formula & space group & method & result \\
\hline
Fe2Zn2Ge & P-3m1 & HSE & elastic modulus C13 28.59 GPa; elastic modulus C33 192.8 GPa; elastic modulus C44 38.28 GPa; maximum local spin moment 2.930 μB; Poisson's ratio ν_H in the Hill approximation 0.268; longitudinal acoustic velocity (polycrystalline average) 4.775 km/s \\
KLiMgTe₂ & P3m1 & LDA+U & elastic modulus C13 14.98 GPa; elastic modulus C33 40.58 GPa; elastic modulus C44 16.64 GPa; Poisson's ratio ν_H in the Hill approximation 0.260; longitudinal acoustic velocity (polycrystalline average) 3.551 km/s; polycrystalline transverse sound velocity 2.022 km/s \\